Computed values

According to r2SCAN, Co2ClF5 [C2, No. 5] has a calculated band gap of 0.9 eV. According to r2SCAN, iron iridium antimonide (Fe3IrSb8) [P2/m, No. 10] has a volume of 22 Å³ per atom. According to r²SCAN+rVV10, nickel thallium germanide (Ni2TlGe2) [I4/mmm, No. 139] has a net magnetic moment of 0.0 μB per atom. At the r²SCAN+rVV10 level, mercury gold sulfide (Hg3Au2S4) [Ccce, No. 68] shows a formation energy of -0.1 eV per atom. At the r²SCAN+rVV10 level, SbSiTe3 [R-3, No. 148] shows a density of 5.46 g/cm³, an energy above competing phases of -37 meV/atom and a cohesive energy of 3.16 eV/atom. At the HSE06 level, GaSiSe [R-3m, No. 166] shows a calculated band gap of 1.6 eV. At the r²SCAN+rVV10, quasi-harmonic to first order level, Cs2ZnPdF6 [Fm-3m] shows a mean linear thermal expansion at 300 K by r2SCAN of 16.4 10⁻⁶/K, a mean linear thermal expansion from 300 to 1000 K by r2SCAN of 17.6 10⁻⁶/K and a mean Grüneisen parameter at 300 K by r2SCAN of 1.59. At the r²SCAN+U level, barium manganate(V) [R-3m, No. 166] shows a largest atomic moment of 1.53 μB, a magnetisation of 0.00 T and a lead of parallel spins over the best other order of -2 meV per magnetic atom. According to r2SCAN, rubidium iron zinc phosphide (RbFeZnP2) [Cccm, No. 66] has a formation energy of -0.5 eV per atom. At the r2SCAN level, SiO(SO4) [I212121, No. 24] shows a density of 1.97 g/cm³ and a cohesive energy of 5.04 eV/atom. At the r2SCAN level, barium calcium silicide (BaCaSi) [Pnma, No. 62] shows a formation energy of -0.5 eV per atom. According to r2SCAN, the Lu-Fe-Be compound LuFeBe4 [P-6m2, No. 187] has a net magnetic moment of 0.0 μB per atom. At the r²SCAN+rVV10 level, thallium cadmium selenide (Tl2CdSe4) [I-4, No. 82] (remark: the crystal is unstable) shows an energy given off on taking up O2 of 3.13 eV per molecule. According to r2SCAN, NaBi3O4Cl2 [Amm2] has a net magnetic moment of 0.0 μB per atom. At the r2SCAN level, niobium palladium phosphide (NbPdP8) [P-1, No. 2] shows a shear modulus of 34 GPa and a Young's modulus of 86 GPa. According to r²SCAN+rVV10, vanadium(II) chloride [Pmma, No. 51] has a net magnetic moment of 0.0 μB per atom. At the r2SCAN level, KBeP [P63/mmc] shows a shear modulus of 38 GPa and a Young's modulus of 91 GPa. At the HSE06 level, lithium thallium oxide (LiTlO2) [P3m1, No. 156] shows a calculated least direct gap of 0.93 eV. According to r²SCAN+U, barium nickel fluoride (BaNi2F6) [Pnma, No. 62] has a volume of 14 Å³ per atom. According to r2SCAN, lanthanum manganese carbide (LaMnC2) [Amm2, No. 38] has a largest atomic moment of 2.67 μB, a magnetisation of 0.46 T, a size of the spin polarisation at Fermi level of 19 % and a lead of parallel spins over the best other order of 55 meV per magnetic atom. According to PBE, CsK [P-6m2] has a net magnetic moment of 0.0 μB per atom. According to r2SCAN, calcium titanium oxide (Ca2TiO4) [P21, No. 4] has a calculated least direct gap of 4.55 eV. At the r²SCAN+rVV10 level, NaH2BCO5 [P-1, No. 2] shows a net magnetic moment of 0.0 μB per atom. At the r²SCAN+U level, sodium ferrite [Cmc21, No. 36] shows a formation energy of -1.8 eV per atom. Experiment gives NaFeO2 (phase not stated) a formation enthalpy of -706.1 kJ/mol, or -1.8296 eV/atom (298.15 K).